Simulation summary

Ca3La3Pd4 (C2), Li substituting for Pd (site 1 of 3), 1 in 12; r2SCAN meta-GGA; substitution energy: 1.9 eV
CaNi2Ga2, (100) film, about 8 Å thick, with Sr for the outermost Ca; DFT (PBEsol); work function: 3.6 eV
PdAg<sub>8</sub> (I4/mmm), (110) facet, 12.1 Å film; HISS; computed band gap: 0.0 eV
BaMgBiF (P4/nmm), (100) facet, 9.3 Å film; DFT (PBEsol); electron affinity: 2.4 eV
Ti<sub>2</sub>Se<sub>3</sub> (R-3), Sn-for-Ti substitution (Sn<sub>Ti</sub>) (site 3 of 3), 25% Sn; mBEEF (remark: doubtful: the average over energy may be far from the value at the Fermi level itself, and can even change the other way); density of states within about 0.4 eV of the Fermi level: 0.597 states/eV per atom
Cs2KI3 (P-3m1); DFT (PBEsol); mean electron effective mass: 0.33 m_e
Ti3Sn (Pm-3m), Pt substituting for Sn, 11.1% Pt; r2SCAN meta-GGA; lattice constant a: 4.134 Å; mean distance from the doped site to its 12 nearest neighbours: 2.875 Å; change in volume per atom: -1.458 %
ordered Mg<sub>1.75</sub>Cd<sub>0.25</sub>Rh (C2/m), close pair; DFT-LDA; density of states within about 0.4 eV of the Fermi level: 0.398 states/eV per atom
Hf4NbS10 (C2/m); HSE12s; density of states within about 0.4 eV of the Fermi level: 0.194 states/eV per atom
Mg<sub>3</sub>Pd<sub>3</sub>Ga<sub>2</sub> (Cmcm), (001) facet, 19.6 Å film; r2SCAN-L; density of states within about 0.2 eV of the Fermi level: 0.339 states/eV per atom
MgIn<sub>7</sub>La<sub>4</sub>Pt<sub>2</sub>Li<sub>2</sub> (P1); DFT (PBEsol); formation energy: -0.6 eV/atom
Ga6N4PAs (P3m1), neutral Ga interstitial, 36-atom cell, from the pure elements; DFT-LDA (remark: doubtful: it includes the strain energy of another functional's geometry); formation energy: 1.6 eV
MgLa2FeO6 (R-3), neutral O vacancy, 40-atom cell; DFT (PBEsol); density of states within about 0.4 eV of the Fermi level: 0.392 states/eV per atom; spin polarisation near the Fermi level: -99.45 %; net spin moment of the cell: 8 μB; largest spin moment on one atom: 2.365 μB
InGaSSe (Pmn2<sub>1</sub>); DFT (PBEsol); volume: 23 Å³/atom
Cr<sub>2</sub>Ti<sub>2</sub>NbN<sub>5</sub> (I4mm), neutral N vacancy (V<sub>N</sub>) (next to 1 Cr, 4 Nb and 1 Ti), 50-atom cell; HSE06 hybrid DFT (remark: not the ground state; doubtful); net spin moment of the cell: 26.25 μB
CdHgZn<sub>3</sub>Se<sub>5</sub> (Cm); DFT (PBEsol); lattice constant a: 7.107 Å; lattice constant b: 4.113 Å; lattice constant c: 17.11 Å; density: 6.059 g/cm³; mean distance to the nearest neighbour: 2.493 Å; mean distance from Zn to its 4 nearest neighbours: 2.474 Å
AlGaTe<sub>5</sub> (P1); HSE06+D3; computed band gap: 1.1 eV
D019 MoIr<sub>3</sub>, Ca-for-Ir substitution (Ca<sub>Ir</sub>), 1 in 18; HSE06 hybrid DFT; substitution energy: 3.2 eV
Na<sub>3</sub>LiWO<sub>5</sub> (P-1), neutral antisite W on the Na sublattice (W<sub>Na</sub>) (site 2 of 3), 40-atom cell, from the pure elements; DFT (PBEsol); formation energy: 5.1 eV
Sr5As3 (P63/mcm), Ge substituting for As, 1 in 12; r2SCAN meta-GGA; substitution energy: 1.7 eV
GdY<sub>2</sub>Ag<sub>3</sub>In<sub>3</sub> (Amm2); DFT (PBEsol); density: 8.189 g/cm³; mean distance to the nearest neighbour: 2.910 Å; lattice constant a: 4.008 Å; lattice constant b: 13.26 Å; lattice constant c: 7.653 Å; mean distance from Gd to its 11 nearest neighbours: 3.227 Å
SrAgIn<sub>2</sub> (Cmcm), neutral In vacancy (V<sub>In</sub>), 32-atom cell, from the pure elements; r2SCAN meta-GGA; formation energy: 1.2 eV
Y3IrNi2Al3 (P-62m), (10-10) surface, 18.1 Å film; r2SCAN+rVV10; density of states within about 0.2 eV of the Fermi level: 0.820 states/eV per atom
Fe<sub>9</sub>PtPd<sub>2</sub> (P-3m1); DFT (PBEsol); lowest optical phonon at the zone centre (negative if imaginary): 67.92 cm⁻¹
NaHgSe (C2/m), (010) facet, 13.4 Å film; DFT (PBEsol); surface energy: 0.2 J/m2
Th2Zn17-type Y<sub>2</sub>Co<sub>17</sub>, Ru-for-Co substitution (Ru<sub>Co</sub>) (14-fold site), 1 in 34; DFT (PBEsol); density of states within about 0.4 eV of the Fermi level: 1.161 states/eV per atom; spin polarisation near the Fermi level: -57.48 %; net spin moment of the cell: 49.71 μB; largest spin moment on one atom: 1.701 μB
HgZnTe2 (I-42d), (110) surface, 8.9 Å film; r2SCAN meta-GGA; ionization energy: 5.3 eV
ZnGaSnSb<sub>3</sub> (Imm2), neutral antisite Sn on the Ga sublattice (Sn<sub>Ga</sub>), 30-atom cell, from the pure elements; MS-B86bl (remark: doubtful: it includes the strain energy of another functional's geometry); formation energy: 0.6 eV
Sc<sub>3</sub>AsSe<sub>2</sub> (C2/m); HSE03; computed band gap: 0.0 eV
Sr<sub>3</sub>GeO<sub>5</sub> (I4/mcm), Si-for-Ge substitution (Si<sub>Ge</sub>), 1 in 4; PET-OMat-S (machine-learned potential); substitution energy: -3.7 eV
IrIn5 (I4/mcm); r2SCAN meta-GGA; lattice constant a: 7.170 Å; lattice constant c: 10.62 Å; density: 9.323 g/cm³; mean distance to the nearest neighbour: 2.846 Å; shortest distance between two atoms: 2.655 Å
V<sub>7</sub>Pd (I4/mmm), neutral vanadium vacancy (Vac<sub>V</sub>) (next to 2 Pd and 12 V), 32-atom cell; r2SCAN+rVV10; density of states within about 0.4 eV of the Fermi level: 1.098 states/eV per atom